First-principles data

[r²SCAN] Cu Σ5(310) grain boundary with C at interstitial site 1: segregation energy per defect = -0.61 eV, boundary energy = 0.485 J/m², excess volume = 0.407 Å, specific resistance = 0.616 fΩ m²
[r2SCAN (our DFT code, on a learned potential's structure, grain ang: 14, mesh ang: 32, relaxed ang: 9)] a (10-12) grain boundary in Ru, second form, with C in hole 3 and C for its roomy atom: segregation energy per defect = -0.0100 eV, boundary energy = 1.45 J/m²
[r2SCAN (our DFT code, on a learned potential's structure, mesh ang: 32)] a Σ13(510) grain boundary in Mo with S for its roomy atom: segregation energy per defect = -0.93 eV
[PET-MAD (a learned potential)] (10-13) grain boundary in ruthenium where C atoms occupy voids 1 and 3 and O occupies void 2: segregation energy per defect = -0.58 eV, excess volume = 0.845 Å
[r2SCAN (our DFT code, on a learned potential's structure, mesh ang: 24)] Cu Σ3(112) grain boundary with S substituted at the loose site: segregation energy per defect = -0.33 eV
[r2SCAN (VASP, on a learned potential's structure, cutoff ev: 450, mesh ang: 32, semicore: True)] a (10-14) grain boundary in Ru with O in hole 1: segregation energy per defect = -2.53 eV
[LDA (VASP, on a learned potential's structure, mesh ang: 32)] a (10-11) grain boundary in Ru with Si in hole 2: segregation energy per defect = 1.33 eV, boundary energy = 2.30 J/m²
[r2SCAN (our DFT code, on a learned potential's structure, grain ang: 16, mesh ang: 50, relaxed ang: 10)] (10-12) grain boundary in Ru with a vacancy at the expanded site: segregation energy per defect = -0.38 eV
[r2SCAN (VASP, on a learned potential's structure, cutoff ev: 450, mesh ang: 32)] a Σ3(112) grain boundary in Cu with its roomy atom taken out, in a 2-fold cell: segregation energy per defect = -0.137 eV, boundary energy = 1.198 J/m²
[HSE06 (our DFT code, on a learned potential's structure, mesh ang: 23)] Mo Σ3(111) grain boundary with a vacancy at the tight site: segregation energy per defect = -3.56 eV, boundary energy = 2.27 J/m²
[r2SCAN (our DFT code, on a learned potential's structure, mesh ang: 32)] Σ19(331) grain boundary in copper with interstitial oxygen at site 1 and sulfur replacing the host atom at the compressed site: segregation energy per defect = -0.66 eV
[r2SCAN (VASP, on a learned potential's structure, cutoff ev: 450, mesh ang: 32, semicore: True)] (10-13) GB in Ru with C occupying interstitial site 1 and S substituting for Ru at the expanded site: segregation energy per defect = -1.16 eV